Simulation summary

We ran TM on Ti2AgCu [P4mm] and found that its formation energy per atom is -0.07 eV/atom.

We ran r²SCAN on Cr3PtN [Pm-3m] (remark: not the ground state; doubtful) and found that its formation energy per atom is -0.18 eV/atom.